Simulation summary

Task: estimate the r2SCAN+rVV10 result for the reaction SnCl4(g) → SnCl3* + Cl* (dissociative adsorption) at neighbouring atoms of two dimers in one row (bare Si and bare Si) on otherwise H-covered Si(001)-2×1 (2.36 nm² cell).
Answer: length of the new Sn-Si bond in the product 2.59 Å and length of the new Cl-Si bond in the product 2.08 Å